Calculated properties

Compound & Functional & Remark & Result \\
\hline
Rh substituting for one Ru atom at a depth of 3.0 Å in Ru(10$\bar{1}$0) & rev-vdW-DF2 & this method missed its lab check on pure metals & E$_{sub}$ (Rh replacing Ru, solid Rh and Ru as references) 0.04 eV; E$_{seg}$ (vs. equivalent site 4.6 Å deep, negative when this site is preferred) 0.10 eV \\
Ga in place of one Ta atom 3.7 Å below the N-terminated ε-TaN(10-11) surface & rev-vdW-DF2 & this method missed its lab check on pure metals & substitutional incorporation energy (Ga source: gaseous GaH$_3$ minus 3/2 H$_2$, Ta sink: crystalline Ta) 2.89 eV \\